Calculated properties

Within MACE-MPA-0 (machine-learned potential), Au8WNb in P4/m, tetragonal is found to have a C44 of 47.80 GPa, a ν (Hill average) of 0.392, a speed of sound (longitudinal, polycrystalline) of 3.477 km/s, a polycrystalline transverse sound velocity of 1.465 km/s and a θ_D from the mean sound velocity of 189.9 K.
Within PET-MAD-S 1.6+D3(BJ) (machine-learned potential), Au8SF6 in R-3 is found to have a C44 of 13.42 GPa, a ν (Hill average) of 0.448, a speed of sound (longitudinal, polycrystalline) of 2.997 km/s, a polycrystalline transverse sound velocity of 0.923 km/s and a θ_D from the mean sound velocity of 123.8 K.
Within GGA-PBEsol, Ba2RuHgO6 in Fm-3m is found to have a C44 of 24.72 GPa, a largest atomic spin magnetic moment of 1.061 μB, a ν (Hill average) of 0.393, a speed of sound (longitudinal, polycrystalline) of 4.627 km/s, a polycrystalline transverse sound velocity of 1.945 km/s and a θ_D from the mean sound velocity of 268.6 K.
RuCaBa2Se6 in I4/m, tetragonal was studied in MACE-MPA-0 (machine-learned potential), where its C44 equals 16.60 GPa, its ν (Hill average) equals 0.323, its speed of sound (longitudinal, polycrystalline) equals 3.769 km/s, its polycrystalline transverse sound velocity equals 1.927 km/s and its θ_D from the mean sound velocity equals 210.7 K.
AgFeCaSi2 in I-4m2, tetragonal was studied in PET-OMat-S (machine-learned potential) (remark: not the ground state), where its C44 equals 52.08 GPa, its ν (Hill average) equals 0.272, its speed of sound (longitudinal, polycrystalline) equals 5.487 km/s, its polycrystalline transverse sound velocity equals 3.072 km/s and its θ_D from the mean sound velocity equals 392.0 K.
SrPbSTe in R3m, rhombohedral was studied in PET-MAD-S 1.6+D3(BJ) (machine-learned potential), where its C44 equals 36.97 GPa, its ν (Hill average) equals 0.259, its speed of sound (longitudinal, polycrystalline) equals 3.587 km/s, its polycrystalline transverse sound velocity equals 2.046 km/s and its θ_D from the mean sound velocity equals 215.8 K.
Within PET-MAD-S 1.6 (machine-learned potential), Cd4Au5 in I4/mmm, tetragonal is found to have a C44 of 11.78 GPa, a ν (Hill average) of 0.442, a speed of sound (longitudinal, polycrystalline) of 2.773 km/s, a polycrystalline transverse sound velocity of 0.897 km/s and a θ_D from the mean sound velocity of 114.3 K.
Within PET-MAD-S 1.6 (machine-learned potential), SnInCu2Ag2Sc2 in P-4m2, tetragonal is found to have a C44 of 53.18 GPa, a ν (Hill average) of 0.352, a speed of sound (longitudinal, polycrystalline) of 4.023 km/s, a polycrystalline transverse sound velocity of 1.924 km/s and a θ_D from the mean sound velocity of 247.0 K.
NbTa2HfC3 in R3m, rhombohedral was studied in SevenNet-l3i5 (machine-learned potential), where its C44 equals 93.21 GPa, its ν (Hill average) equals 0.306, its speed of sound (longitudinal, polycrystalline) equals 5.545 km/s, its polycrystalline transverse sound velocity equals 2.931 km/s and its θ_D from the mean sound velocity equals 416.6 K.
Within PET-OMat-S (machine-learned potential), MoNb4 in I4/m, tetragonal is found to have a C44 of 11.27 GPa, a ν (Hill average) of 0.439, a speed of sound (longitudinal, polycrystalline) of 4.959 km/s, a polycrystalline transverse sound velocity of 1.638 km/s and a θ_D from the mean sound velocity of 212.8 K.
BiMg6Ca3Sb2As3 in P31m, trigonal was studied in PET-MAD-S 1.6 (machine-learned potential), where its C44 equals 33.22 GPa, its ν (Hill average) equals 0.223, its speed of sound (longitudinal, polycrystalline) equals 4.581 km/s, its polycrystalline transverse sound velocity equals 2.736 km/s and its θ_D from the mean sound velocity equals 304.2 K.
CrTa2TiN4 in R3m, rhombohedral was studied in PET-OMat-S (machine-learned potential), where its C44 equals 134.1 GPa, its ν (Hill average) equals 0.325, its speed of sound (longitudinal, polycrystalline) equals 5.861 km/s, its polycrystalline transverse sound velocity equals 2.987 km/s and its θ_D from the mean sound velocity equals 462.6 K.
Al2MgB6 in P6/mmm, hexagonal was studied in PET-OMAD-S (machine-learned potential), where its C44 equals 41.34 GPa and its ν (Hill average) equals 0.204.
Within SevenNet-0 (machine-learned potential), GaPt2La in P6_3/mmc, hexagonal is found to have a C44 of 27.01 GPa, a ν (Hill average) of 0.378, a speed of sound (longitudinal, polycrystalline) of 3.259 km/s, a polycrystalline transverse sound velocity of 1.444 km/s and a θ_D from the mean sound velocity of 175.7 K.
Within MACE-MPA-0 (machine-learned potential), Hf2GaRbO6 in P4/mmm, tetragonal is found to have a C44 of 51.86 GPa, a ν (Hill average) of 0.270, a speed of sound (longitudinal, polycrystalline) of 5.933 km/s, a polycrystalline transverse sound velocity of 3.331 km/s and a θ_D from the mean sound velocity of 449.1 K.
Within PET-OMat-S (machine-learned potential), Mn4TaNbO9 in P3c1 is found to have a C44 of 45.37 GPa, a ν (Hill average) of 0.328, a speed of sound (longitudinal, polycrystalline) of 6.039 km/s, a polycrystalline transverse sound velocity of 3.059 km/s and a θ_D from the mean sound velocity of 443.3 K.